Ti3Nb2C4 [C2/m] | HISS | density of states within about 0.4 eV of the Fermi energy 0.266 states/eV per atom
monoclinic Pt2Pd2Ni5 [C2/m], (001) surface plane, thickness t = 11.0 Å | PET-OMat-S (machine-learned potential) | surface energy 1.8 J/m2
cubic MgIn7 [Fm-3m], substitutional Al impurity at the Mg site, substitution level 1/4 | DFT (r2SCAN) (remark: doubtful) | density of states within about 0.4 eV of the Fermi energy 0.500 states/eV per atom
tetragonal TaNi6Zn [P4/mmm] | HISS | density of states within about 0.4 eV of the Fermi energy 0.441 states/eV per atom
monoclinic BiAs3S6 [P21/m] | r2SCAN+rVV10+SOC | conduction-band effective mass 0.29 m_e
FeAs, (001)-oriented film, thickness t ≈ 9 Å | PBEsol+DMFT (remark: not the ground state) | maximum dynamically screened moment of a d shell in the paramagnetic state 1.599 μ_B | max. instantaneous d moment 2.187 μ_B | quasiparticle mass enhancement factor m*/mb 2.690
monoclinic Sr2LuBiO6 [C2/m], substitutional Cd impurity at the Lu site, substitution level 1/4 | optPBE-vdW (remark: doubtful: the moment doesn't fit the electron count, so bands are partly filled on this k-mesh) | net magnetic moment of the simulation cell (spin only) 0.772 μ_B | largest single-site spin moment (m_max) 0.076 μ_B
tetragonal RuNi8 [I4/mmm] | MACE-MPA-0 (machine-learned potential) | mean atomic volume 11 Å³/atom
monoclinic K2PbGe2Se4 [C2/m] | hybrid DFT (HSE06) | heat of formation -0.7 eV/atom
triclinic CrGaSe3 [P-1], substitutional Ge impurity at the Ga site, substitution level 1/6 | r2SCAN+rVV10 | calculated largest spacing between adjacent energy levels near the Fermi level 0.221 eV | calculated energy gap between occupied and unoccupied states 0.221 eV
trigonal Al3B3As4Sb2 [P3m1], substitutional Te impurity at the As site (site 2 of 4), substitution level 1/12 | DFT (r2SCAN) | substitution energy 0.9 eV
tetragonal Na3TaS4 [I-42m] | SevenNet-0 (machine-learned potential) | K0 22 GPa
trigonal Li2CeN2 [P-3m1], substitutional O impurity at the N site, substitution level 1/12 | DFT (r2SCAN) | net magnetic moment of the simulation cell (spin only) 1 μ_B | largest single-site spin moment (m_max) 0.338 μ_B
monoclinic Y2CuTe [P21/m], substitutional Cd impurity at the Cu site, substitution level 1/8 | TM | density of states within about 0.4 eV of the Fermi energy 0.734 states/eV per atom
rhombohedral La2CuSi [R3m], (11-20) surface plane, thickness t = 4.2 Å | HISS | density of states within about 0.2 eV of the Fermi energy 0.663 states/eV per atom
orthorhombic Pb5SSe2Te2 [Immm], neutral Se vacancy, supercell size: 30 atoms, reference: pure elements | DFT (PBEsol) (remark: doubtful: a reported test of magnetic order or of stability may not show what is said of it) | formation energy 2.2 eV
tetragonal Ti2CoZn [P4/mmm], substitutional Ni impurity at the Zn site, substitution level 1/8 | DFT (r2SCAN) | density of states within about 0.4 eV of the Fermi energy 0.830 states/eV per atom | spin polarization around the Fermi energy 41.10 % | net magnetic moment of the simulation cell (spin only) 9.79 μ_B | largest single-site spin moment (m_max) 1.494 μ_B
In2BP3 [I-4m2] | r2SCAN+D3(BJ) (remark: doubtful: it includes the strain energy of another functional's geometry) | heat of formation 0.0 eV/atom
orthorhombic CeIrSb [Pnma], (010) surface plane, thickness t = 4.5 Å | MS-B86bl | calculated energy band gap 0.0 eV
WSi3C4 [Cm], (010) surface, 4.6 Å film | DFT (r2SCAN) | surface energy 2.2 J/m2
rhombohedral Sc2GaAl2N5 [R-3m] | hybrid DFT (HSE06) | calculated largest spacing between adjacent energy levels near the Fermi level 2.389 eV | calculated energy gap between occupied and unoccupied states 2.389 eV
hexagonal K6MnTe4 [P63mc], neutral Te vacancy (8-fold site), supercell size: 44 atoms, reference: pure elements | PET-OMat-S (machine-learned potential) | formation energy 3.2 eV
orthorhombic In4N2AsSb [Pmm2], neutral Sb vacancy, 32-atom simulation cell | DFT (r2SCAN) | mean radial shift ⟨Δr⟩ of the defect's first neighbours (negative if inward) -0.370 Å | maximum host-atom displacement Δr_max 0.605 Å
orthorhombic AlB2PAs2 [Imm2], (100) surface plane, thickness t = 8.8 Å | HLE17 | electron affinity χ 5.3 eV
cubic BaMnAl3 [Pm-3m], substitutional Ca impurity at the Ba site, substitution level 1/8 | PET-MAD-S 1.6 (machine-learned potential) | substitution energy 0.1 eV
hexagonal TiS [P-6m2] | hybrid DFT (HSE06) | density of states within about 0.4 eV of the Fermi energy 0.134 states/eV per atom
rhombohedral Sc4IrNi2 [R-3m], (0001) surface plane, thickness t = 21.5 Å | DFT (r2SCAN) | density of states within about 0.2 eV of the Fermi energy 0.464 states/eV per atom
BaPtZn [P63/mmc], Al substituting for Zn, 25% Al | DFT (r2SCAN) | length of lattice vector a 4.412 Å | c 18.77 Å | average bond length at the dopant site (3 nearest neighbors) 2.548 Å | volumetric strain based on volume per atom 1.161 %
cubic CsInBr3 [Fm-3m], (110) surface plane, thickness t = 8.0 Å | hybrid DFT (HSE06) | E_vac − E_VBM 6.3 eV
monoclinic Mn2Fe3Pd [C2/m], (010) surface plane, thickness t = 3.5 Å | hybrid DFT (HSE06) (remark: doubtful: it includes the strain energy of another functional's geometry) | surface energy 0.8 J/m2
orthorhombic Mg3NiO4 [Cmmm] | vdW-DF-cx+U+SOC | largest single-site spin moment (m_max) 1.765 μ_B | largest single-atom μ_orb (magnitude) 0.174 μ_B
rhombohedral Y2GeCl2 [R-3m], neutral H in an interstitial position, 35-atom simulation cell | rVV10 | calculated energy gap between occupied and unoccupied states 0.000 eV